DFT results

With r²SCAN molecular dynamics, we obtain for one impact of a neutral 50 eV Ar atom on α-cristobalite SiO2(101) with 4.9 single silanols per nm², after adding 4.9 HCl per nm² (incident along the normal, aimed at a point 0.1 Å from the highest Si atom, on a line that passes 1.42 Å from Cl 2.3 Å above the top and 0.07 Å from H 0.8 Å above the top, slab at 0 K, depths below the host's highest atom, negative above it) (remark: one trajectory, not a mean) a potential energy change at 0.8 fs of 0.00 eV, a potential energy change at 5 fs of 0.09 eV, a potential energy change at 9.2 fs of 0.82 eV, a potential energy change at 13.4 fs of 3.93 eV, a potential energy change at 17.7 fs of 8.86 eV and a potential energy change at 22.4 fs of 6.83 eV.

With r²SCAN molecular dynamics, we obtain for the recoil ejection of F from the surface of HF-modified H-Si(110) (originally one H on each top Si, 1.6 HF/nm² added) (T = 0 K, cell area A = 1.25 nm², E_recoil = 5.33 eV, outward and ⊥ surface, outermost F bound to 1 surface Si, single trajectory) (remark: may be off, as the trajectory didn't conserve energy well) a potential energy change at 7.59 fs of 1.07 eV, a potential energy change at 16.38 fs of 2.29 eV, a potential energy change at 31.38 fs of 2.69 eV, a potential energy change at 62.88 fs of 3.57 eV, a potential energy change at 109.38 fs of 3.99 eV and a potential energy change at 158.88 fs of 3.95 eV.